Computed values

compound & space group & case & functional & result \\
\hline
In$_2$Ta & P6$_2$22, #180 & - & DFT-HSE06 & electronic density of states near the Fermi level (within about 0.2 eV) 0.498 states/eV per atom \\
LuYSb & P4/nmm, #129 & - & r²SCAN+rVV10 & electronic density of states near the Fermi level (within about 0.2 eV) 0.705 states/eV per atom \\
AlCo$_4$Mn$_2$Ge & P4/mmm, #123 & +3% uniaxial deformation along [001] & DFT-r2SCAN & computed energy gap 0.00 eV \\
MnLi$_2$Cl$_4$ & I$\bar{4}$2m, #121 & +1.6% (001) biaxial strain & PBEsol+DMFT & maximum long-time d-shell magnetic moment in the paramagnetic phase 4.840 μB; maximum instantaneous local moment of a d shell 4.856 μB \\